DFT results

Within r2SCAN with a full core hole, a hydroxyl's O at interstitial H (charge +1) in amorphous form of InGaZnO4 (remark: such values missed their lab check; a learned potential made the glass; some sites aren't minima in HSE06; some sites include a lasting rearrangement of the glass) is found to have an onset of the O K-edge absorption (where the cross-section reaches 0.25 Mb, with 1 eV broadening, calibrated to ZnO's measured peak, mean over 61 sites) of 533.60 eV, an onset of the O K-edge absorption (where the cross-section reaches 0.25 Mb, with 1 eV broadening, calibrated to ZnO's measured peak, lowest of 61 sites) of 532.36 eV, an onset of the O K-edge absorption (where the cross-section reaches 0.25 Mb, with 1 eV broadening, calibrated to ZnO's measured peak, highest of 61 sites) of 534.45 eV, a scatter (1σ) of the onset of the O K-edge absorption (over 61 sites) of 0.40 eV, an onset of the O K-edge absorption (where the cross-section reaches 0.25 Mb, with 1 eV broadening, calibrated to ZnO's measured peak, mean over the 4 sites where it's bonded to 1 Ga and 1 Zn) of 533.63 eV and an onset of the O K-edge absorption (where the cross-section reaches 0.25 Mb, with 1 eV broadening, calibrated to ZnO's measured peak, mean over the 7 sites where it's bonded to 1 Ga and 2 Zn) of 534.03 eV.